Calculations on a sheet of TiTe2 with DFT-PBEsol yield a work function φ of 4.33 eV. Calculations on a freestanding sheet of Mo1 Te4 W1 (uniaxial ε = +2% along the shortest lattice translation) with DFT-PBEsol yield a work function φ of 4.61 eV. Calculations on a freestanding sheet of Nb1 S4 W1 (biaxial strain ε_∥ = +1.5%) with DFT-r2SCAN yield a work function φ of 6.10 eV. With DFT (LDA), we obtain for a sheet of CrSe2 (+4% uniaxial strain in its plane, at right angles to a shortest lattice vector, other dimensions held) a work function φ of 5.79 eV. With MS2, we obtain for a freestanding sheet of Fe2 S1 Te1 (uniaxially strained in-plane by +4.8%, normal to a shortest lattice vector, remaining dimensions unchanged) (remark: doubtful) a work function φ of 4.45 eV. Calculations on a sheet of SbNbTe4 with DFT-PBEsol (remark: doubtful) yield a work function φ of 4.36 eV. Calculations on a freestanding sheet of Mo1 Nb1 S4 with DFT-PBEsol yield a work function φ of 6.04 eV. With DFT-PBEsol, we obtain for a freestanding sheet of Se4 Sn1 Zr1 a work function φ of 5.93 eV. With DFT (LDA), we obtain for a freestanding sheet of Cu1 O1 a work function φ of 5.35 eV. Calculations on a freestanding sheet of F2 Na1 with DFT-HSE06 (remark: doubtful: this k-mesh is coarse for a metal) yield a work function φ of 6.29 eV. With DFT-r2SCAN, we obtain for a sheet of TaO2 a work function φ of 6.99 eV. Calculations on a sheet of TiSnSe4 with DFT-PBEsol yield a work function φ of 5.82 eV. Calculations on a freestanding sheet of Sc1 Te10 V1 (biaxial strain ε_∥ = +1.6%) with DFT-PBE (remark: doubtful) yield a work function φ of 4.86 eV. Calculations on a sheet of CoC2N2S2 with DFT (LDA) yield a work function φ of 4.65 eV. Calculations on a freestanding sheet of Mo1 S1 Se1 with PW91 (remark: doubtful) yield a work function φ of 5.06 eV. With DFT-PBE, we obtain for a freestanding sheet of Re1 S1 Te1 (remark: doubtful) a work function φ of 3.82 eV.